CuScSnS3 (Pnma) by r²SCAN => ΔHf -1.14 eV atom⁻¹
RbEuBi (P4/nmm) by r2SCAN+rVV10 => ΔHf -0.81 eV atom⁻¹
orthorhombic MnCuP (#62) by r²SCAN => ΔHf -0.38 eV atom⁻¹
V3SnC (Cmcm) by r²SCAN => ΔHf -0.34 eV atom⁻¹
tetragonal Eu2NiH6 (#139) by r²SCAN => ΔHf -0.58 eV atom⁻¹
LuCu6O8Br (Fm-3m) by r²SCAN => ΔHf -1.26 eV atom⁻¹
tetragonal Rb4GaCl5 (#79) by r2SCAN+rVV10 => ΔHf -1.97 eV atom⁻¹
YGa6Al (P4/mmm) by r²SCAN => ΔHf -0.17 eV atom⁻¹
Sr2AuSn3 (Cm) by r²SCAN => ΔHf -0.62 eV atom⁻¹
orthorhombic In4Sb3P (#25) by r2SCAN+rVV10 => ΔHf -0.21 eV atom⁻¹
orthorhombic Zr3RhAl3 (#63) by r²SCAN => ΔHf -0.64 eV atom⁻¹
orthorhombic LiMnCr2F8 (#35) by r2SCAN+U => ΔHf -2.96 eV atom⁻¹
monoclinic Hf3Rh2Pd2 (#12) by r²SCAN => ΔHf -0.80 eV atom⁻¹
cubic Zr2TcPd (#225) by r²SCAN => ΔHf -0.55 eV atom⁻¹
Pd2Cu2Zn3 (C2/m) by r²SCAN => ΔHf -0.34 eV atom⁻¹
tetragonal Y4MgTe5 (#87) by r2SCAN+rVV10 => ΔHf -1.41 eV atom⁻¹
monoclinic BaLaAuSe3 (#11) by r2SCAN+rVV10 => ΔHf -1.77 eV atom⁻¹
tetragonal La4Ag2O (#139) by r²SCAN => ΔHf -0.98 eV atom⁻¹
Y4GeAsSe2 (P2/m) by r²SCAN => ΔHf -1.83 eV atom⁻¹
A-site-ordered perovskite GdCu3Mn4O12 by r2SCAN+U => ΔHf -1.85 eV atom⁻¹
Ni2BiAs (Pbcm) by r²SCAN => ΔHf -0.12 eV atom⁻¹
monoclinic BaAg2TiF8 (#10) by r²SCAN => ΔHf -2.96 eV atom⁻¹
tetragonal Ti2WAl (#123) by r²SCAN => ΔHf -0.29 eV atom⁻¹
orthorhombic CuRhO3 (#65) by r²SCAN => ΔHf -0.84 eV atom⁻¹